CoTeO4 (P21/c), at 600 K; r²SCAN+U; κL along a in a single 100 nm grain: 4.6 W/(m·K); lattice thermal conductivity κL of an individual 100 nm crystallite along the b axis: 5.5 W/(m·K); lattice thermal conductivity along the c axis within a single 100 nm grain: 7.0 W/(m·K)
monoclinic rhenium dioxide trifluoride (ReO2F3) (P2_1/c, #14); r²SCAN+rVV10; phonon contribution to the Helmholtz free energy (T = 50 K): 69 meV atom⁻¹; phonon contribution to the Helmholtz free energy (T = 100 K): 67 meV atom⁻¹; phonon contribution to the Helmholtz free energy (T = 200 K): 54 meV atom⁻¹; phonon contribution to the Helmholtz free energy (T = 298 K): 34 meV atom⁻¹; phonon contribution to the Helmholtz free energy (T = 600 K): -63 meV atom⁻¹; phonon contribution to the Helmholtz free energy (T = 1000 K): -245 meV atom⁻¹
monoclinic ZrCu2Se2S (C2/m, #12), mobile holes (h⁺); r²SCAN + SOC (remark: The undoped crystal's own electrons and holes change the coefficient by 10 μV/K or more up to 10¹⁸ per cm³ at 600 K and up to 10¹⁹ at 900 K, and the second set's often at heavier doping and lower temperature too. Those values, of which some even have their sign reversed, hang on the gap, and on giving electrons and holes the same relaxation time. r2SCAN usually makes a gap too narrow. HSE06 gives these bands a gap of 1.15 eV); maximum power factor divided by relaxation time at 300 K: 8.9 ×10¹⁰ W/(m K² s); maximum power factor divided by relaxation time at 600 K: 25 ×10¹⁰ W/(m K² s); maximum power factor divided by relaxation time at 900 K: 39 ×10¹⁰ W/(m K² s)
tetragonal Ta2SrK2O7 (I4/mmm, #139); r2SCAN; first-neighbor distance r(Ta–O): 1.85 angstrom; first-neighbor distance r(K–O): 2.72 angstrom; first-neighbor distance r(Sr–O): 2.76 angstrom
triclinic GeTeSe (P1, #1), evaluated at temperature T = 600 K; r²SCAN+rVV10; κ_lat (a axis): 2.1 W/(m·K); LTC along the b-axis: 0.78 W/(m·K); c-axis phonon thermal conductivity kph: 0.38 W/(m·K)
monoclinic Be2Si2As3P (C2, #5); r2SCAN (remark: without LO-TO splitting); maximum zone-center phonon frequency (no LO-TO splitting): 569 cm⁻¹
monoclinic TiSe2O6 (P2_1/c, #14), conduction electrons; r²SCAN + SOC; maximum power factor divided by relaxation time at 300 K: 17 ×10¹⁰ W/(m K² s); maximum power factor divided by relaxation time at 600 K: 27 ×10¹⁰ W/(m K² s); maximum power factor divided by relaxation time at 900 K: 28 ×10¹⁰ W/(m K² s)
AlNbO4 (C2/m), holes; HSE06 + SOC (remark: The holes are so heavy that they may hop rather than move in bands, which the calculation assumes); maximum power factor divided by relaxation time at 300 K: 5.4 ×10¹⁰ W/(m K² s); maximum power factor divided by relaxation time at 600 K: 5.5 ×10¹⁰ W/(m K² s); maximum power factor divided by relaxation time at 900 K: 5.0 ×10¹⁰ W/(m K² s)
orthorhombic ZnNa2S2 (Ibam, #72), conduction electrons; HSE06 + SOC; thermopower at 300 K for a doping level of 1e+18 cm⁻³: -324 uV/K; thermopower at 300 K for a doping level of 1e+19 cm⁻³: -144 uV/K; thermopower at 300 K for a doping level of 1e+20 cm⁻³: -38 uV/K
rhombohedral Sr6CaSnB6O18 (R-3, #148), mobile holes (h⁺); r²SCAN + SOC (remark: The holes are so heavy that they may hop rather than move in bands, which the calculation assumes); thermopower at 600 K for a doping level of 1e+18 cm⁻³: 847 uV/K; thermopower at 600 K for a doping level of 1e+19 cm⁻³: 649 uV/K; thermopower at 600 K for a doping level of 1e+20 cm⁻³: 450 uV/K; thermopower at 600 K for a doping level of 1e+21 cm⁻³: 252 uV/K
triclinic barium tetraphosphate (Ba3P4O13) (P-1, #2); r2SCAN; RMS atomic displacement (Ba, a axis, 298 K): 0.095 angstrom; RMS atomic displacement (Ba, b axis, 298 K): 0.109 angstrom; r.m.s. amplitude of thermal vibration of Ba along the c-axis at T = 298 K: 0.108 angstrom; RMS atomic displacement (P, a axis, 298 K): 0.088 angstrom; RMS atomic displacement (P, b axis, 298 K): 0.088 angstrom; r.m.s. amplitude of thermal vibration of P along the c-axis at T = 298 K: 0.094 angstrom
vacancy-ordered double perovskite rubidium hexabromotitanate(IV), mobile holes (h⁺); r²SCAN + SOC; thermopower at 600 K for a doping level of 1e+18 cm⁻³: 738 uV/K; thermopower at 600 K for a doping level of 1e+19 cm⁻³: 540 uV/K; thermopower at 600 K for a doping level of 1e+20 cm⁻³: 344 uV/K; thermopower at 600 K for a doping level of 1e+21 cm⁻³: 161 uV/K